DFT results

Q: What does r²SCAN give for LaTi2In3 (P4/mmm)?
A: The density ρ is 6.968 g/cm³, the ⟨dNN⟩ is 3.030 angstrom, the unit-cell edge length a is 3.561 angstrom, the unit-cell parameter c is 10.89 angstrom and the Ti-site bond length averaged over the 14 nearest neighbours is 3.205 angstrom.

Task: estimate the PBEsol result for β-zirconium molybdate (uniaxial strain ∥ [001]: -1.5%).
Answer: lowest ω_opt(Γ) (< 0 if imaginary) 62.26 1/cm, mean high-frequency relative permittivity 4.983 and polarization-averaged long-wavelength refractive index 2.232

Q: What does PBEsol give for In2NP (R3m)?
A: The calculated E_gap is 0.00 eV.

Task: estimate the PET-OMAD-S (machine-learned potential) result for Ag₂CdSiS₂Se₂ (Fmm2) (remark: without LO-TO splitting).
Answer: highest Γ-point phonon frequency 460 1/cm